r2SCAN gives Fe5ZnGa2 (space group I4/mmm, No. 139) a Fermi-level DOS projected onto Fe 3d orbitals (per eV per Fe atom) of 0.49, a Fermi-level DOS projected onto Zn 3d orbitals (per eV per Zn atom) of 0.011, a Fermi-level DOS projected onto Ga 4s orbitals (per eV per Ga atom) of 0.028 and a Fermi-level DOS projected onto Ga 4p orbitals (per eV per Ga atom) of 0.27.